{"formula": "Rb2AgAlI6", "sg": "Fm-3m", "xc": "DFT (r2SCAN)", "formation energy [eV atom⁻¹]": -1.1}
{"formula": "KSnBrI2", "sg": "P21/m", "xc": "optB88-vdW", "formation energy [eV atom⁻¹]": -1.5}
{"formula": "tetragonal Ca2YZn3", "sg": "P4/mmm, No. 123", "xc": "revTPSS", "remark": "doubtful: it includes the strain energy of another functional's geometry", "formation energy [eV atom⁻¹]": -0.2}
{"formula": "orthorhombic WZrSiGe", "sg": "Pmm2, No. 25", "xc": "hybrid DFT (HSE06)", "remark": "doubtful: it includes the strain energy of another functional's geometry", "formation energy [eV atom⁻¹]": -0.2}
{"formula": "tetragonal Pb2SrHf2O7", "sg": "I4/mmm, No. 139", "xc": "DFT (PBEsol)", "formation energy [eV atom⁻¹]": -2.6}
{"formula": "tetragonal Pd3Al", "sg": "I4/mcm, No. 140", "xc": "DFT (PBEsol)", "formation energy [eV atom⁻¹]": -0.7}
{"formula": "tetragonal perovskite strontium hafnate", "xc": "SevenNet-l3i5 (machine-learned potential)", "formation energy [eV atom⁻¹]": -3.4, "experiment": "SrHfO3 (monoclinic): formation enthalpy -1827 kJ/mol, or -3.787 eV/atom"}
{"formula": "trigonal Pt2CuAl3", "sg": "P-3m1, No. 164", "xc": "r²SCAN-L", "formation energy [eV atom⁻¹]": -0.7}
{"formula": "KNaMg2Si4O10F2", "sg": "C2/m", "xc": "SevenNet-l3i5 (machine-learned potential)", "formation energy [eV atom⁻¹]": -2.8}
{"formula": "tetragonal Cd2ScGe", "sg": "P4/mmm, No. 123", "xc": "DFT (PBEsol)", "formation energy [eV atom⁻¹]": -0.4}
{"formula": "tetragonal YZrGe", "sg": "P4/nmm, No. 129", "xc": "WC", "formation energy [eV atom⁻¹]": -0.8}
{"formula": "triclinic Ga3As3Te4Se2", "sg": "P-1, No. 2", "xc": "PET-OMAD-S (machine-learned potential)", "formation energy [eV atom⁻¹]": -0.1}
{"formula": "triclinic In2AlGaTe4", "sg": "P1, No. 1", "xc": "WC", "remark": "doubtful: it includes the strain energy of another functional's geometry", "formation energy [eV atom⁻¹]": -0.2}
{"formula": "orthorhombic SnS2 (tin disulfide)", "sg": "Pbcn, No. 60", "xc": "rMS-RPBEl", "formation energy [eV atom⁻¹]": -0.1, "experiment": "SnS2 (trigonal, P-3m1): formation enthalpy -168 kJ/mol"}
{"formula": "hexagonal LaCuSi", "sg": "P63/mmc, No. 194", "xc": "PET-OMat-S (machine-learned potential)", "formation energy [eV atom⁻¹]": -0.6}
{"formula": "tetragonal NbV2Pd3", "sg": "P4/mmm, No. 123", "xc": "MACE-MPA-0 (machine-learned potential)", "formation energy [eV atom⁻¹]": -0.2}
{"formula": "monoclinic ScBrI2", "sg": "Cm, No. 8", "xc": "PET-OMAD-S+D3(BJ) (machine-learned potential)", "formation energy [eV atom⁻¹]": -1.5}
{"formula": "BaMoAsO6", "sg": "P312", "xc": "hybrid DFT (HSE06)", "formation energy [eV atom⁻¹]": -2.0}
{"formula": "BaAu2SnO2Se2", "sg": "C2", "xc": "DFT (r2SCAN)", "formation energy [eV atom⁻¹]": -1.1}
{"formula": "rhombohedral Al5P2Sb3", "sg": "R3m, No. 160", "xc": "DFT (LDA)", "remark": "doubtful: it includes the strain energy of another functional's geometry", "formation energy [eV atom⁻¹]": -0.3}
{"formula": "tetragonal AgCu2Zn4", "sg": "I4/mmm, No. 139", "xc": "PET-OMAD-S (machine-learned potential)", "formation energy [eV atom⁻¹]": 0.0}
{"formula": "CaPb2SnTe4", "sg": "P2/m", "xc": "DFT (r2SCAN)", "formation energy [eV atom⁻¹]": -0.8}
{"formula": "cubic ZrTaHf2", "sg": "Fm-3m, No. 225", "xc": "SCAN+rVV10", "formation energy [eV atom⁻¹]": 0.2}
{"formula": "tetragonal Hf4PtCu", "sg": "P4/mmm, No. 123", "xc": "vdW-DF-cx", "formation energy [eV atom⁻¹]": -0.5}
{"formula": "SrCu2Ga", "sg": "C2/m", "xc": "mBEEF", "formation energy [eV atom⁻¹]": -0.3}
{"formula": "BaSrMg4", "sg": "F-43m", "xc": "DFT (PBEsol)", "formation energy [eV atom⁻¹]": -0.1}
{"formula": "tetragonal ZnMoO4 (zinc molybdate)", "sg": "I41/a, No. 88", "xc": "r²SCAN+rVV10", "formation energy [eV atom⁻¹]": -1.9, "experiment": "ZnMoO4 (P-1): formation enthalpy -1139.7 kJ/mol"}
{"formula": "ZrSn3S6Se2", "sg": "R-3m", "xc": "BLYP", "remark": "doubtful: it includes the strain energy of another functional's geometry", "formation energy [eV atom⁻¹]": -0.6}
{"formula": "tetragonal Y3Mg2Al", "sg": "P4/mmm, No. 123", "xc": "SCAN", "remark": "doubtful: it includes the strain energy of another functional's geometry", "formation energy [eV atom⁻¹]": -0.2}
{"formula": "monoclinic Bi3SbO2Se4", "sg": "Cm, No. 8", "xc": "MACE-MPA-0+D3(BJ) (machine-learned potential)", "formation energy [eV atom⁻¹]": -0.7}
{"formula": "monoclinic Pd2AuIn4", "sg": "C2/m, No. 12", "xc": "DFT (LDA)", "remark": "doubtful: it includes the strain energy of another functional's geometry", "formation energy [eV atom⁻¹]": -0.4}
{"formula": "rhombohedral ZrMnCo3Cu", "sg": "R3m, No. 160", "xc": "DFT (PBEsol)", "formation energy [eV atom⁻¹]": -0.1}